First-principles data

We ran SG4 on MgPdCuGa (F-43m, No. 216) and found that its bulk modulus is 121 GPa.

We ran GGA-PBEsol on AgCo7 (P4/mmm, No. 123) and found that its bulk modulus is 209 GPa.

When Ni2AuCd (P4/mmm, No. 123) is calculated with GGA-PBEsol, the bulk modulus is 166 GPa.

When In4AlAsN2Sb2 (Cm, No. 8) is calculated with PET-OMat-S (machine-learned potential), the bulk modulus is 61 GPa.